indium gallium aluminum nitride (InGaAl2N4) (space group P3m1), carbon replacing nitrogen (site 7 of 8), 1 in every 24 substituted / DSH / calculated E_LUMO − E_HOMO 0.000 eV
intermetallic Mg4Co (space group C2/c) / PBEsol+DMFT / largest screened d-shell local moment in the paramagnetic phase 0.575 μB / largest equal-time local magnetic moment of any d shell 1.365 μB
SnGeSi7C3 (space group Cm) / DFT-PBEsol / average volume per atom 15 Å³/atom
AlB2-type YSi2, titanium replacing silicon, 1 in every 24 substituted / DFT-r2SCAN / mean density of states in a window of roughly ±0.4 eV centred on EF 0.493 states/eV per atom
intermetallic Ca4MgAg3 (space group P4/mmm), gold replacing silver (site 2 of 3), 1 in every 12 substituted / DFT-HSE06 / mean density of states in a window of roughly ±0.4 eV centred on EF 0.630 states/eV per atom
Ag2CdSnS2Se2 (space group C2), neutral sulfur-on-tin antisite defect, 32-site supercell, all Δμ = 0 relative to the elemental phases / DFT-PBEsol / E_f 2.9 eV
potassium thallium telluride (KTlTe2) (space group I4/mcm), indium replacing thallium, 1 in every 8 substituted / r2SCAN+rVV10 / substitutional energy -0.9 eV
AuGeP2 (space group I-42d), (110) surface, 9.8 Å film / optB88-vdW / calculated VBM–CBM gap 0.0 eV